DFT results

At the r2SCAN level, an O atom (neighbours Ga at 1.81 Å (which has 3 O), Zn at 1.89 Å (4 O), Zn at 1.97 Å (5 O); 2.59 Å from the defect) at an O vacancy (charge +1; the missing O was bonded to 1 In, 1 Ga and 1 Zn; nearest metals Ga at 1.9 Å, In at 2.1 Å, Zn at 2.7 Å, Zn at 2.8 Å and Zn at 3.4 Å) in low-density a-InGaZnO4 model with ρ = 5.53 g·cm⁻³ (remark: not checked against measurements; a learned potential made the glass; it may ionize in a larger cell; this form is never the stable one in HSE06) shows a contact hyperfine parameter for O-17 of -66.3 MHz, a smallest-magnitude principal component of the oxygen-17 hyperfine interaction of -56.0 MHz, a principal ¹⁷O HFCC (middle in magnitude) of -56.3 MHz and a largest-magnitude principal component of the oxygen-17 hyperfine interaction of -86.5 MHz.
At the LAK on r²SCAN geometries level, an O atom (neighbours Ga at 1.87 Å (which has 4 O), Zn at 1.94 Å (4 O), In at 2.07 Å (3 O); 3.43 Å from the defect) at an O vacancy (charge +1; the missing O was bonded to 1 In, 1 Ga and 2 Zn; nearest metals In at 1.6 Å, Zn at 2.3 Å, Zn at 2.5 Å, Ga at 2.7 Å and Zn at 3.5 Å) in amorphous In-Ga-Zn oxide (In:Ga:Zn = 1:1:2) (remark: not checked against measurements; a learned potential made the glass; this form is never the stable one in HSE06) shows a contact hyperfine parameter for O-17 of -28.8 MHz, a smallest-magnitude principal component of the oxygen-17 hyperfine interaction of -17.3 MHz, a principal ¹⁷O HFCC (middle in magnitude) of -17.5 MHz and a largest-magnitude principal component of the oxygen-17 hyperfine interaction of -51.6 MHz.
According to LAK on r²SCAN geometries, an O atom (neighbours Ga at 1.86 Å (which has 4 O), Ga at 1.91 Å (3 O), In at 2.13 Å (5 O); 2.87 Å from the defect) at an O vacancy (charge +1; the missing O was bonded to 2 Ga and 1 Zn; nearest metals Ga at 1.8 Å, Zn at 2.0 Å, In at 2.5 Å, Ga at 3.0 Å and Zn at 3.2 Å) in amorphous indium gallium zinc oxide with an atomic ratio of In:Ga:Zn = 2:3:1 (remark: not checked against measurements; a learned potential made the glass; it may ionize in a larger cell; this form is never the stable one in HSE06) has a contact hyperfine parameter for O-17 of -100 MHz, a smallest-magnitude principal component of the oxygen-17 hyperfine interaction of -91.0 MHz, a principal ¹⁷O HFCC (middle in magnitude) of -91.0 MHz and a largest-magnitude principal component of the oxygen-17 hyperfine interaction of -118 MHz.
At the HSE06 on r²SCAN geometries level, an O atom (neighbours Ga at 1.85 Å (which has 4 O), Ga at 1.86 Å (3 O), Zn at 2.00 Å (5 O); 3.38 Å from the defect) at an O vacancy (charge +1; the missing O was bonded to 2 Ga and 2 Zn; nearest metals Zn at 1.9 Å, Ga at 2.0 Å, Ga at 2.5 Å, Zn at 2.6 Å and Zn at 3.1 Å) in a-GaZnO (Ga:Zn = 1:1) (remark: not checked against measurements; a learned potential made the glass; this form is never the stable one in HSE06) shows a contact hyperfine parameter for O-17 of -27.6 MHz, a smallest-magnitude principal component of the oxygen-17 hyperfine interaction of -17.6 MHz, a principal ¹⁷O HFCC (middle in magnitude) of -17.7 MHz and a largest-magnitude principal component of the oxygen-17 hyperfine interaction of -47.6 MHz.
At the LAK on r²SCAN geometries level, an O atom (neighbours Zn at 1.89 Å (which has 2 O), Zn at 1.97 Å (4 O), Zn at 1.99 Å (4 O), Zn at 2.03 Å (4 O); 3.07 Å from the defect) at an O vacancy holding one H (charge 0; as H on metal; the missing O was bonded to 1 Ga and 3 Zn; nearest metals Zn at 1.8 Å, Ga at 1.9 Å, Zn at 2.2 Å, Zn at 2.7 Å and Zn at 3.5 Å) in amorphous indium gallium zinc oxide with an atomic ratio of In:Ga:Zn = 1:3:6 (remark: not checked against measurements; a learned potential made the glass; it may ionize in a larger cell; this form is never the stable one in HSE06) shows a contact hyperfine parameter for O-17 of -50.4 MHz, a smallest-magnitude principal component of the oxygen-17 hyperfine interaction of -40.6 MHz, a principal ¹⁷O HFCC (middle in magnitude) of -40.7 MHz and a largest-magnitude principal component of the oxygen-17 hyperfine interaction of -69.9 MHz.
At the r2SCAN level, an O atom (neighbours Ga at 1.85 Å (which has 4 O), Ga at 1.95 Å (5 O), In at 2.11 Å (5 O); 2.94 Å from the defect) at an O vacancy (charge +1; the missing O was bonded to 1 In and 2 Ga; nearest metals Ga at 1.8 Å, Ga at 2.0 Å, In at 2.1 Å, Ga at 3.6 Å and Ga at 3.6 Å) in a-InGaO (In:Ga = 1:5) (remark: not checked against measurements; a learned potential made the glass; this form is never the stable one in HSE06) shows a contact hyperfine parameter for O-17 of -63.2 MHz, a smallest-magnitude principal component of the oxygen-17 hyperfine interaction of -54.0 MHz, a principal ¹⁷O HFCC (middle in magnitude) of -55.0 MHz and a largest-magnitude principal component of the oxygen-17 hyperfine interaction of -80.6 MHz.
At the LAK on r²SCAN geometries level, an O atom (neighbours Zn at 2.05 Å (which has 4 O), In at 2.30 Å (5 O), In at 2.33 Å (5 O); H at 0.972 Å; 0.97 Å from the defect) at an O vacancy holding two H (charge +1; as one H on metal and a hydroxyl; the missing O was bonded to 2 In and 1 Ga; nearest metals Ga at 1.9 Å, In at 2.4 Å, In at 2.5 Å, Zn at 3.2 Å and Zn at 3.7 Å) in amorphous In-Ga-Zn oxide (In:Ga:Zn = 5:1:6) (remark: not checked against measurements; a learned potential made the glass; this form is never the stable one in HSE06) shows a contact hyperfine parameter for O-17 of -37.2 MHz, a smallest-magnitude principal component of the oxygen-17 hyperfine interaction of -27.9 MHz, a principal ¹⁷O HFCC (middle in magnitude) of -28.4 MHz and a largest-magnitude principal component of the oxygen-17 hyperfine interaction of -55.3 MHz.
According to r2SCAN, an O atom (neighbours Ga at 1.82 Å (which has 3 O), Ga at 1.93 Å (5 O), Ga at 1.96 Å (6 O); 3.02 Å from the defect) at an O vacancy (charge +1; the missing O was bonded to 2 Ga; nearest metals Ga at 1.8 Å, Ga at 1.9 Å, Ga at 2.6 Å, Ga at 3.6 Å and Ga at 3.6 Å) in am-Ga2O3 (remark: not checked against measurements; a learned potential made the glass; the structure isn't a minimum in HSE06; this form is never the stable one in HSE06) has a contact hyperfine parameter for O-17 of -36.3 MHz, a smallest-magnitude principal component of the oxygen-17 hyperfine interaction of -14.7 MHz, a principal ¹⁷O HFCC (middle in magnitude) of -15.4 MHz and a largest-magnitude principal component of the oxygen-17 hyperfine interaction of -78.9 MHz.
According to LAK on r²SCAN geometries, an O atom (neighbours Zn at 1.89 Å (which has 3 O), Zn at 1.98 Å (4 O), In at 2.11 Å (6 O); 3.25 Å from the defect) at an O vacancy (charge +1; the missing O was bonded to 1 In and 3 Zn; nearest metals In at 1.7 Å, Zn at 2.2 Å, Zn at 2.4 Å, Zn at 2.9 Å and Zn at 3.3 Å) in amorphous In-Zn oxide (In:Zn = 1:1) (remark: not checked against measurements; a learned potential made the glass; it may ionize in a larger cell; this form is never the stable one in HSE06) has a contact hyperfine parameter for O-17 of -41.5 MHz, a smallest-magnitude principal component of the oxygen-17 hyperfine interaction of -31.6 MHz, a principal ¹⁷O HFCC (middle in magnitude) of -31.7 MHz and a largest-magnitude principal component of the oxygen-17 hyperfine interaction of -61.2 MHz.
At the LAK on r²SCAN geometries level, an O atom (neighbours Ga at 1.86 Å (which has 3 O), Ga at 1.97 Å (5 O), In at 2.13 Å (5 O); 2.78 Å from the defect) at an O vacancy (charge +1; the missing O was bonded to 2 Ga and 1 Zn; nearest metals Zn at 1.8 Å, Ga at 1.8 Å, Ga at 2.9 Å, Ga at 3.2 Å and Ga at 3.2 Å) in amorphous indium gallium zinc oxide with an atomic ratio of In:Ga:Zn = 1:2:1 (remark: not checked against measurements; a learned potential made the glass; this form is never the stable one in HSE06) shows a contact hyperfine parameter for O-17 of -37.0 MHz, a smallest-magnitude principal component of the oxygen-17 hyperfine interaction of -28.6 MHz, a principal ¹⁷O HFCC (middle in magnitude) of -28.7 MHz and a largest-magnitude principal component of the oxygen-17 hyperfine interaction of -53.7 MHz.
According to LAK on r²SCAN geometries, an O atom (neighbours Ga at 1.81 Å (which has 4 O), Ga at 1.84 Å (4 O), Zn at 1.97 Å (4 O); 2.55 Å from the defect) at interstitial H (charge 0; as H on metal; nearest metals Zn at 1.7 Å, Ga at 2.8 Å, Ga at 2.8 Å, Zn at 3.0 Å and Zn at 3.1 Å) in amorphous indium gallium zinc oxide with an atomic ratio of In:Ga:Zn = 1:3:2 (remark: a learned potential made the glass; the structure isn't a minimum in HSE06; this form is never the stable one in HSE06) has a contact hyperfine parameter for O-17 of -56.8 MHz, a smallest-magnitude principal component of the oxygen-17 hyperfine interaction of -48.0 MHz, a principal ¹⁷O HFCC (middle in magnitude) of -48.1 MHz and a largest-magnitude principal component of the oxygen-17 hyperfine interaction of -74.3 MHz.
According to HSE06 on r²SCAN geometries, an O atom (neighbours Zn at 2.03 Å (which has 4 O), In at 2.19 Å (4 O), In at 2.21 Å (5 O), In at 2.23 Å (5 O); 3.51 Å from the defect) at an O vacancy (charge +1; the missing O was bonded to 3 In; nearest metals In at 2.1 Å, In at 2.2 Å, In at 2.3 Å, Ga at 3.0 Å and Ga at 3.4 Å) in amorphous indium gallium zinc oxide with an atomic ratio of In:Ga:Zn = 3:2:1 (remark: not checked against measurements; a learned potential made the glass; it may ionize in a larger cell; this form is never the stable one in HSE06) has a contact hyperfine parameter for O-17 of -61.2 MHz, a smallest-magnitude principal component of the oxygen-17 hyperfine interaction of -54.0 MHz, a principal ¹⁷O HFCC (middle in magnitude) of -54.1 MHz and a largest-magnitude principal component of the oxygen-17 hyperfine interaction of -75.6 MHz.